Calculated properties

Compound & Space group & Functional & Result \\
\hline
Co2NbSi2 & I4/mmm & DFT (PBEsol) & elastic constant C33 389.7 GPa; elastic constant C44 107.7 GPa; Drude plasma energy (mean over directions) 4.259 eV; Drude plasma energy (in the basal plane) 3.541 eV; Drude plasma energy (along c) 5.417 eV; resistivity times mean free path, ρλ (mean over directions) 12.23 10⁻¹⁶ Ω m² \\
Zr3SeTe5 & P3m1 & HSE06+D3(BJ) & elastic constant C33 70.04 GPa; elastic constant C44 27.92 GPa; Poisson's ratio (Hill average) 0.177 \\
Zr$_6$AlC & R$\bar{3}$, rhombohedral & DFT (PBEsol) & elastic constant C33 184.1 GPa; elastic constant C44 34.74 GPa; Poisson's ratio (Hill average) 0.345; longitudinal speed of sound in a polycrystal 4.989 km/s; transverse speed of sound in a polycrystal 2.425 km/s; elastic Debye temperature 300.3 K \\
LiZnSBr & P3m1 & DFT-LDA & elastic constant C33 68.81 GPa; elastic constant C44 10.43 GPa; Poisson's ratio (Hill average) 0.347; longitudinal speed of sound in a polycrystal 4.387 km/s; transverse speed of sound in a polycrystal 2.121 km/s; elastic Debye temperature 258.1 K \\
Ba2Sc2P2O & I4/mmm & DFT (PBEsol) & elastic constant C33 18.63 GPa; elastic constant C44 8.27 GPa; Poisson's ratio (Hill average) 0.221 \\
Sc$_3$CuAl$_3$Si$_2$ & P$\bar{6}$2m, hexagonal & DFT (PBEsol) & elastic constant C33 189.8 GPa; elastic constant C44 95.00 GPa; Poisson's ratio (Hill average) 0.220; longitudinal speed of sound in a polycrystal 7.369 km/s; transverse speed of sound in a polycrystal 4.413 km/s; elastic Debye temperature 571.8 K \\
ScYO$_3$ & R$\bar{3}$, rhombohedral & DFT (PBEsol) & elastic constant C33 215.8 GPa; elastic constant C44 73.08 GPa; Poisson's ratio (Hill average) 0.312; longitudinal speed of sound in a polycrystal 7.407 km/s; transverse speed of sound in a polycrystal 3.871 km/s; elastic Debye temperature 550.4 K \\
Na2AgScCl6 & R-3 & DFT (PBEsol) & elastic constant C33 47.03 GPa; elastic constant C44 10.55 GPa; highest zone-centre vibration of the computed cell 285.9 cm⁻¹; energy of mixing from Na3ScCl6 and Ag3ScCl6 in the R-3 structure 3.385 meV/atom; Poisson's ratio (Hill average) 0.371; longitudinal speed of sound in a polycrystal 3.915 km/s \\
Zr$_2$Ti$_2$PbSb & I4mm, tetragonal & DFT (PBEsol) & elastic constant C33 200.2 GPa; elastic constant C44 55.10 GPa; Poisson's ratio (Hill average) 0.307; longitudinal speed of sound in a polycrystal 4.812 km/s; transverse speed of sound in a polycrystal 2.537 km/s; elastic Debye temperature 308.6 K \\
Ti$_2$SnN & P6$_3$/mmc, hexagonal & DFT (PBEsol) & elastic constant C33 269.1 GPa; elastic constant C44 93.68 GPa; Poisson's ratio (Hill average) 0.267; longitudinal speed of sound in a polycrystal 6.150 km/s; transverse speed of sound in a polycrystal 3.469 km/s; elastic Debye temperature 475.0 K \\
SrPd2SiSb & I4mm & HSE06 hybrid DFT & elastic constant C33 133.8 GPa; elastic constant C44 38.07 GPa; Poisson's ratio (Hill average) 0.321; longitudinal speed of sound in a polycrystal 4.326 km/s; transverse speed of sound in a polycrystal 2.223 km/s; elastic Debye temperature 269.3 K \\
Hf$_3$Se$_4$Te$_2$ & P$\bar{3}$m1, trigonal & rVV10 & elastic constant C33 41.71 GPa; elastic constant C44 11.14 GPa; Poisson's ratio (Hill average) 0.238 \\